Calculated properties

Q: What does revPBE give for LaLuSi2O7 (C2, #5)?
A: The calculated band gap E_g is 4.94 eV.